Crystal; Space group; System; Theory; Result
HfGeN2O; Cc; -0.5% biaxial strain in the (001) plane; ωB97X; computed energy gap 9.26 eV
Cd2Al3GaSe8 (cadmium aluminum gallium selenide); C2; -; hybrid DFT (HSE06); "computed direct gap Eg,dir 2.950 eV; directionally averaged hole effective mass (harmonic mean) 0.467 mₑ"